PBEsol run on ordered Mg₀.₅Cd₀.₅I₂, neutral iodine vacancy defect (VI) (next to 1 Cd and 2 Mg) in a sheet, 36-atom cell finished: vacuum work function = 3.64 eV